DFT results

Q: What does DFT (r2SCAN) give for a niobium trialuminide contact on In2AsP(001)?
A: The specific interfacial energy is 0.71 J m-2.

Q: What does DFT (r2SCAN) give for a diiridium phosphide contact on diamond(111)?
A: The specific interfacial energy is 2.47 J m-2.

Task: estimate the DFT (r2SCAN) result for an yttrium monosilicide contact on AlGaAs2(110).
Answer: specific interfacial energy -0.47 J m-2

Task: estimate the DFT (r2SCAN) result for a lutetium contact on In2AsP(001).
Answer: specific interfacial energy -2.71 J m-2

Q: What does DFT (r2SCAN) give for a NbSn2 contact on gallium nitride (000-1)?
A: The specific interfacial energy is 1.38 J m-2.

Q: What does DFT (r2SCAN) give for WGe2 on SiGe(001)?
A: The specific interfacial energy is 1.23 J m-2.

Q: What does DFT (r2SCAN) give for a lanthanum tristannide contact on indium arsenide (001)?
A: The specific interfacial energy is -0.07 J m-2.

Task: estimate the DFT (r2SCAN) result for a TaNi3 contact on AlGaAs2(001).
Answer: specific interfacial energy 1.20 J m-2